Simulation summary

Cd2AgMgTe4 (space group Ama2) by r2SCAN meta-GGA → density 5.312 g/cm³, avg. NN distance rNN 2.787 angstrom, lattice parameter a 9.069 angstrom, cell length b 9.174 angstrom, unit cell dimension c 13.04 angstrom, mean distance between the cadmium site and the 4 closest atoms 2.825 angstrom
Co4La2GeSb3 (space group P-4m2) by r2SCAN meta-GGA → density 8.238 g/cm³, avg. NN distance rNN 2.667 angstrom, lattice parameter a 4.383 angstrom, unit cell dimension c 9.985 angstrom, average Co-site bond length (first coordination sphere) 2.516 angstrom
Al5Ni2Hf (space group I4/mmm) by r2SCAN meta-GGA → density 6.274 g/cm³, avg. NN distance rNN 2.501 angstrom, lattice parameter a 3.979 angstrom, unit cell dimension c 14.41 angstrom, mean distance between the hafnium site and the 12 closest atoms 2.878 angstrom
MnNiAl2 (space group P4/mmm) by r2SCAN meta-GGA → density 5.482 g/cm³, avg. NN distance rNN 2.520 angstrom, lattice parameter a 2.788 angstrom, unit cell dimension c 6.529 angstrom, mean distance between the manganese site and the 8 closest atoms 2.645 angstrom
CaFeAs2O6 (space group R3) by r2SCAN meta-GGA → density 3.940 g/cm³, avg. NN distance rNN 1.852 angstrom, lattice parameter a 5.595 angstrom, unit cell dimension c 15.94 angstrom, mean distance between the arsenic site and the 6 closest atoms 2.283 angstrom
AlNaSiTe4 (space group I-4) by HSE06 hybrid DFT → density 3.957 g/cm³, avg. NN distance rNN 2.615 angstrom, lattice parameter a 7.008 angstrom, unit cell dimension c 10.06 angstrom, mean distance between the tellurium site and the 2 closest atoms 2.571 angstrom
Mn3RuLa4 (space group Pmm2) by DFT (PBEsol) → density 7.466 g/cm³, avg. NN distance rNN 2.639 angstrom, lattice parameter a 3.550 angstrom, cell length b 4.479 angstrom, unit cell dimension c 11.49 angstrom, mean distance between the manganese site and the 9 closest atoms 2.928 angstrom
IrPb2O4 (space group P4/mmm) by r2SCAN meta-GGA (remark: doubtful: a missing or small moment may come from starting with too little spin, or none) → density 9.714 g/cm³, avg. NN distance rNN 2.134 angstrom, lattice parameter a 5.957 angstrom, unit cell dimension c 3.230 angstrom, mean distance between the lead site and the 8 closest atoms 2.661 angstrom
ordered Zn0.375Hg0.625Se0.5Te0.5 (space group Cm), ordered P1 structure with 58% unlike-atom pairs by r2SCAN meta-GGA → density 7.051 g/cm³, avg. NN distance rNN 2.589 angstrom, lattice parameter a 15.20 angstrom, cell length b 8.704 angstrom, unit cell dimension c 7.212 angstrom, angle between the a and c axes of the conventional cell 90.14 degrees
LaIrC2 (space group P41) by r2SCAN meta-GGA → density 9.649 g/cm³, avg. NN distance rNN 1.907 angstrom, lattice parameter a 4.001 angstrom, unit cell dimension c 15.27 angstrom, mean distance between the iridium site and the 4 closest atoms 2.101 angstrom
CdPd2 (space group P63/mmc) by r2SCAN meta-GGA (remark: doubtful) → density 10.84 g/cm³
Ga4TeS3 (space group C2/m), P1 order with 50% unlike pairs by rev-vdW-DF2 → density 4.293 g/cm³, avg. NN distance rNN 2.400 angstrom, lattice parameter a 12.92 angstrom, cell length b 7.459 angstrom, unit cell dimension c 8.350 angstrom, angle between the a and c axes of the conventional cell 104.9 degrees
CrTeO6 (space group P4/mmm) by r2SCAN meta-GGA → density 4.580 g/cm³, avg. NN distance rNN 1.825 angstrom, lattice parameter a 3.685 angstrom, unit cell dimension c 7.358 angstrom, mean distance between the tellurium site and the 6 closest atoms 1.856 angstrom
AuHfB4 (space group P6/mmm) by r2SCAN meta-GGA → density 11.08 g/cm³, avg. NN distance rNN 2.063 angstrom, lattice parameter a 3.109 angstrom, unit cell dimension c 7.498 angstrom, mean distance between the hafnium site and the 12 closest atoms 2.467 angstrom
ZrCu (space group R-3m) by DFT (PBEsol) → density 7.375 g/cm³, avg. NN distance rNN 2.808 angstrom, lattice parameter a 3.024 angstrom, unit cell dimension c 13.20 angstrom, closest interatomic contact involving copper 2.808 angstrom [measured: ZrCu (amorphous): density = 7.3 g/cm³ (melt-spun metallic glass ribbon)]
SnFe2Sr3Se9 (space group P-3m1) by DFT (PBEsol) → density 5.484 g/cm³, avg. NN distance rNN 2.599 angstrom, lattice parameter a 7.114 angstrom, unit cell dimension c 8.318 angstrom, mean distance between the selenium site and the 2 closest atoms 2.487 angstrom
InHg2AgSe4 (space group C2) by r2SCAN meta-GGA → density 6.757 g/cm³, avg. NN distance rNN 2.636 angstrom
CuPt2Sc (space group P4/mmm) by r2SCAN meta-GGA → density 13.69 g/cm³, avg. NN distance rNN 2.743 angstrom, lattice parameter a 4.032 angstrom, unit cell dimension c 3.720 angstrom, mean distance between the copper site and the 12 closest atoms 2.779 angstrom
Pd4Au (space group I4/mmm) by DFT (PBEsol) → density 13.76 g/cm³, avg. NN distance rNN 2.744 angstrom, lattice parameter a 2.768 angstrom, unit cell dimension c 19.62 angstrom, mean distance between the palladium site and the 12 closest atoms 2.762 angstrom
Ba8Te3SeH8 (space group C2/m) by DFT (PBEsol) → density 5.208 g/cm³, avg. NN distance rNN 2.797 angstrom, lattice parameter a 12.12 angstrom, cell length b 12.13 angstrom, unit cell dimension c 7.440 angstrom, angle between the a and c axes of the conventional cell 113.9 degrees
cesium hexafluoroscandate (space group Fm-3m) by HSE06 hybrid DFT → density 4.057 g/cm³, avg. NN distance rNN 2.391 angstrom, lattice parameter a 9.701 angstrom, average Cs-site bond length (first coordination sphere) 3.327 angstrom
Ni3PdGe2 (space group P4mm) by r2SCAN meta-GGA → density 9.195 g/cm³, avg. NN distance rNN 2.358 angstrom, lattice parameter a 3.556 angstrom, unit cell dimension c 6.108 angstrom, mean distance between the palladium site and the 13 closest atoms 2.799 angstrom
PtW4S10 (space group C2/m) by r²SCAN+rVV10 → density 7.335 g/cm³, avg. NN distance rNN 2.392 angstrom, lattice parameter a 29.01 angstrom, cell length b 3.295 angstrom, unit cell dimension c 5.926 angstrom, angle between the a and c axes of the conventional cell 90.34 degrees
C8H5ClAs4 (space group P-1) by r²SCAN+D3(BJ) → density 2.688 g/cm³, avg. NN distance rNN 1.366 angstrom, lattice parameter a 4.147 angstrom, cell length b 11.86 angstrom, unit cell dimension c 12.56 angstrom, mean distance between the arsenic site and the 2 closest atoms 1.851 angstrom